Calculated properties

Formula, Case, Functional, Remark, Total ionisation cross section σ_ion for 200 eV electrons [Å²], Total ionisation cross section σ_ion for 500 eV electrons [Å²], Total ionisation cross section σ_ion for 1000 eV electrons [Å²]
gaseous AsF3, name: arsenic trifluoride, binary-encounter-Bethe (BEB) theory on G0W0 levels//ωB97X-D3(BJ), not checked against measurements, 5.80, 3.78, 2.39
gaseous CoFCl2, name: dichlorofluorocobalt, binary-encounter-Bethe (BEB) theory on G0W0 levels//ωB97X-D3(BJ), not checked against measurements, 8.84, 5.60, 3.52